First-principles data

A Zn atom (bonded to 4 O and 1 H; to 5 O without the defect; 1.68 Å from the defect) at interstitial H (charge -1; as H on metal; nearest metals Zn at 1.6 Å, Zn at 1.7 Å, In at 3.2 Å, In at 3.2 Å and Ga at 3.3 Å) in amorphous InGaZnO4 was studied in DFT (r2SCAN) (remark: such values missed their lab check; a learned potential made the glass; usually not the lowest form at this charge), where its ⁶⁷Zn quadrupole coupling constant (C_Q) equals 17.4 MHz and its electric field gradient asymmetry parameter equals 0.64.